Task: estimate the PBE result for a (101) slab of OsLu<sub>2</sub> (I4/mcm, no. 140).
Answer: work function 3.53 eV

Q: What does r2SCAN+rVV10 give for Y<sub>3</sub>AsO<sub>6</sub> (P-1, no. 2)?
A: The formation energy is -3.22 eV per atom.